r²SCAN run on hexagonal Sc₃MnGa₃Ge₂ [P-62m], neutral vacancy on the manganese sublattice, Mn-rich regime finished: unrelaxed formation energy E_f = 0.99 eV, change in total magnetic moment = 3.6 Bohr magnetons
r²SCAN run on Hf3TiN2 [Amm2], (010) surface, ending in Hf over HfTiN2 finished: WF = 3.61 eV